Calculated properties

r²SCAN gives higher manganese silicide Mn₄Si₇ a net magnetic moment μ of 0.00 μB per atom.